{"compound": "gray arsenic", "space_group": "R-3m", "system": "two-dimensional crystal, 3L", "method": "rev-vdW-DF2", "remark": "doubtful", "work function Φ [eV]": 4.58, "experiment": "As (R-3m): work function 3.75 eV (polycrystal, not well substantiated, photoelectric)"}
{"compound": "2-manganese tetraphosphide", "system": "(010) face, slab thickness = 10.8 Å", "method": "r2SCAN", "remark": "doubtful", "work function Φ [eV]": 5.40}
{"compound": "MoNi3", "space_group": "Pmmn", "system": "(100) surface, 6.4 Å film", "method": "PW91", "work function Φ [eV]": 4.78}
{"compound": "eta-Ta2N3", "system": "(100) face, slab thickness = 8.2 Å", "method": "PBE", "work function Φ [eV]": 4.82}
{"compound": "ordered NiGe0.5Si0.5", "space_group": "Pmm2", "system": "(110) face, slab thickness = 6.9 Å", "method": "PW91", "work function Φ [eV]": 4.74}
{"compound": "ZrTi2HfSe7Te", "system": "two-dimensional crystal", "method": "PBE", "remark": "doubtful", "work function Φ [eV]": 5.30}
{"compound": "WC-type molybdenum phosphide", "system": "(11-20) face, slab thickness = 11.3 Å", "method": "PBEsol", "work function Φ [eV]": 4.65}
{"compound": "SnP", "space_group": "I4mm", "system": "(100) surface, 9.7 Å film", "method": "PBE", "work function Φ [eV]": 4.87}